Simulation summary

When Al2AsP [P3m1] is calculated with r2SCAN, the G_Hill is 46.81 GPa, the Young's modulus E in the Hill approximation is 118.2 GPa, the elastic modulus C11 is 152.0 GPa, the elastic modulus C12 is 55.91 GPa and the elastic modulus C13 is 38.98 GPa. We ran revPBE+D3(BJ) on BaCaF4 [R-3m, #166] and found that its G_Hill is 23.17 GPa, its Young's modulus E in the Hill approximation is 61.48 GPa, its elastic modulus C11 is 81.00 GPa, its elastic modulus C12 is 49.82 GPa and its elastic modulus C13 is 42.83 GPa. We ran MACE-MPA-0 (machine-learned potential) on CsLiTaNbO6 [R3m, #160] and found that its G_Hill is 25.13 GPa, its Young's modulus E in the Hill approximation is 68.83 GPa, its isotropic Poisson ratio (VRH) is 0.370, its vL (polycrystal) is 4.508 km/s, its transverse elastic wave velocity in the polycrystal is 2.050 km/s and its Debye temperature (elastic) is 284.4 K. We ran vdW-DF-cx on wurtzite MgSe and found that its G_Hill is 14.20 GPa, its Young's modulus E in the Hill approximation is 38.58 GPa, its elastic modulus C11 is 65.89 GPa, its elastic modulus C12 is 39.49 GPa and its elastic modulus C13 is 33.35 GPa. When AuO2 [Fm-3m, #225] is calculated with MACE-MPA-0 (machine-learned potential), the G_Hill is 59.92 GPa, the Young's modulus E in the Hill approximation is 164.5 GPa, the relative total energy (Fd-3m phase taken as zero) is 154.9 meV/atom, the isotropic Poisson ratio (VRH) is 0.372, the vL (polycrystal) is 4.984 km/s and the transverse elastic wave velocity in the polycrystal is 2.249 km/s. When LuScGaAlO6 [Cm] is calculated with MACE-MPA-0 (machine-learned potential), the G_Hill is 68.46 GPa and the Young's modulus E in the Hill approximation is 172.9 GPa. When SnSi3 [P-4m2, #115] is calculated with MACE-MPA-0 (machine-learned potential), the G_Hill is 31.84 GPa, the Young's modulus E in the Hill approximation is 83.55 GPa, the elastic modulus C11 is 119.9 GPa, the elastic modulus C12 is 41.74 GPa, the elastic modulus C13 is 59.28 GPa and the elastic modulus C33 is 107.0 GPa. When AlPt3 [Pm-3m, #221] (at the lattice parameters of MnPt3) is calculated with MACE-MPA-0 (machine-learned potential), the G_Hill is 84.38 GPa, the Young's modulus E in the Hill approximation is 225.2 GPa, the elastic modulus C11 is 300.5 GPa, the elastic modulus C12 is 190.4 GPa, the elastic modulus C44 is 112.3 GPa and the isotropic Poisson ratio (VRH) is 0.335. We ran LDA on cubic perovskite SrZrO3 and found that its G_Hill is 100.4 GPa, its Young's modulus E in the Hill approximation is 253.1 GPa, its elastic modulus C11 is 367.7 GPa, its elastic modulus C12 is 80.37 GPa and its elastic modulus C44 is 78.69 GPa. Measurements on SrZrO3 (perovskite, Pnma) find a Young's modulus of 170 GPa. We ran SevenNet-0 (machine-learned potential) on ScGaTa2O8 [Imm2] and found that its G_Hill is 85.94 GPa and its Young's modulus E in the Hill approximation is 224.1 GPa. When α-GeSe [Pnma, #62] is calculated with rVV10, the G_Hill is 14.58 GPa, the Young's modulus E in the Hill approximation is 37.27 GPa and the isotropic Poisson ratio (VRH) is 0.278. When hexagonal-diamond Ge [P63/mmc] is calculated with GFN1-xTB (tight binding), the G_Hill is 31.51 GPa, the Young's modulus E in the Hill approximation is 82.24 GPa, the elastic modulus C11 is 115.7 GPa, the elastic modulus C12 is 55.92 GPa, the elastic modulus C13 is 39.96 GPa and the elastic modulus C33 is 129.5 GPa. As measured, Ge (Fd-3m) has a shear modulus of 54.6 GPa and a Young's modulus of 131.6 GPa (isotropic aggregate from single-crystal elastic data). We ran r2SCAN+D3(BJ)-ATM on In2SbP [P-4m2, #115] and found that its G_Hill is 26.89 GPa, its Young's modulus E in the Hill approximation is 69.53 GPa, its elastic modulus C11 is 99.29 GPa, its elastic modulus C12 is 24.80 GPa, its elastic modulus C13 is 43.59 GPa and its elastic modulus C33 is 80.66 GPa. We ran PET-OMAD-S (machine-learned potential) on Ga5AlN5P [P3m1, #156] and found that its G_Hill is 80.27 GPa, its Young's modulus E in the Hill approximation is 205.4 GPa, its elastic modulus C11 is 259.3 GPa, its elastic modulus C12 is 112.1 GPa, its elastic modulus C13 is 85.12 GPa and its elastic modulus C33 is 313.6 GPa. When YScAlN3 [P3m1, #156] is calculated with PBEsol, the G_Hill is 122.8 GPa, the Young's modulus E in the Hill approximation is 306.6 GPa, the elastic modulus C11 is 374.2 GPa, the elastic modulus C12 is 130.5 GPa and the elastic modulus C13 is 97.63 GPa. When In2GaP3 [Imm2, #44] (at the lattice parameters of In2GaAs3) is calculated with PET-OMat-S (machine-learned potential), the G_Hill is 31.81 GPa, the Young's modulus E in the Hill approximation is 72.37 GPa, the isotropic Poisson ratio (VRH) is 0.138, the vL (polycrystal) is 4.388 km/s, the transverse elastic wave velocity in the polycrystal is 2.844 km/s and the Debye temperature (elastic) is 307.3 K.